Calculated properties

1. BrClTi [Cm]: SCAN (remark: doubtful: it includes the strain energy of another functional's geometry) ΔH_mix relative to TiCl2 (R3m) and TiBr2 (R3m) 5.657 meV/atom